DFT results

crystal; symmetry; case; theory; remark; ΔE_sub [eV]
Cu2CdSiS4; Pmn21; point defect Sb_{Cd}, 1 in 4; r2SCAN+D4; doubtful: it includes the strain energy of another functional's geometry; 2.72